{"compound": "low quartz (SiO2)", "system": "arsenic–carbon defect pair (As_{Si}–C_{O}), total magnetization (μB): 0 for q = +1, 1 for q = 0", "method": "HISS", "remark": "it has rearranged away from the named sites; the same atoms are lower as another defect; such values missed their lab check", "emission width at 0 K (electron capture at charge +1) [eV]": 0.68, "emission width at 0 K (hole capture at charge 0) [eV]": 0.68}
{"compound": "monoclinic ZrO2", "space_group": "P21/c", "system": "interstitial Zr, net spin 0 μB at charge +4 and 1 μB at charge +3", "method": "DD-r²SCAN", "remark": "an unsure charge correction; such values missed their lab check", "emission width at 0 K (electron capture at charge +4) [eV]": 0.53}
{"compound": "monoclinic Ga2O3", "system": "oxygen interstitial (O_{i}), total magnetization (μB): 1 for q = +1, 0 for q = 0", "method": "HISS", "remark": "such values missed their lab check", "emission width at 0 K (electron capture at charge +1) [eV]": 0.62}
{"compound": "4H-SiC", "system": "phosphorus–scandium defect pair (P_{C}–Sc_{Si}), on the quasi-cubic site of C and the quasi-cubic site of Si, net spin 1 μB at charge +1 and 0 μB at charge 0", "method": "HISS", "remark": "such values missed their lab check", "emission width at 0 K (electron capture at charge +1) [eV]": 0.44}
{"compound": "2H-AlN", "system": "aluminum–nitrogen divacancy (V_{Al}–V_{N}), total magnetization (μB): 0 for q = 0, 1 for q = -1", "method": "hybrid DFT (HSE06)", "remark": "a lower electronic state was found; such values missed their lab check", "emission width at 0 K (electron capture at charge 0) [eV]": 0.56, "emission width at 0 K (hole capture at charge -1) [eV]": 0.48}
{"compound": "diamond (C)", "system": "substitutional chlorine dopant (Cl_{C}), total magnetization (μB): 2 for q = +1, 3 for q = 0", "method": "DD-r²SCAN", "remark": "the spin is unsure; such values missed their lab check", "emission width at 0 K (electron capture at charge +1) [eV]": 0.51, "emission width at 0 K (hole capture at charge 0) [eV]": 0.42}
{"compound": "diamond cubic Si", "space_group": "Fd-3m", "system": "Au on Si's site next to Se on Si's site, net spin 2 μB at charge +1 and 1 μB at charge 0", "method": "DD-r²SCAN", "remark": "the spin is unsure; such values missed their lab check", "emission width at 0 K (electron capture at charge +1) [eV]": 0.10, "emission width at 0 K (hole capture at charge 0) [eV]": 0.11}
{"compound": "beta-Si3N4", "space_group": "P63/m", "system": "C on N's site next to a vacancy of N, on the N site with 3 Si neighbours at a mean 1.74 Å and the N site with 3 Si neighbours at a mean 1.74 Å, net spin 0 μB at charge -2 and 1 μB at charge -3", "method": "DFT (r2SCAN)", "remark": "the pair isn't bound at some charges; such values missed their lab check", "emission width at 0 K (hole capture at charge -3) [eV]": 0.59}
{"compound": "monoclinic HfO2", "system": "titanium–nitrogen defect pair (Ti_{Hf}–N_{i}), total magnetization (μB): 1 for q = +2, 0 for q = +1", "method": "hybrid DFT (HSE06)", "remark": "a lower electronic state was found; such values missed their lab check", "emission width at 0 K (electron capture at charge +2) [eV]": 0.44}
{"compound": "wurtzite GaN", "space_group": "P63mc", "system": "Fe on Ga's site next to In on Ga's site, net spin 5 μB at charge 0 and 4 μB at charge -1, in a metastable form at charge -1", "method": "DFT (r2SCAN)", "remark": "one charge would lose its carrier to a band; such values missed their lab check", "emission width at 0 K (hole capture at charge -1) [eV]": 0.41}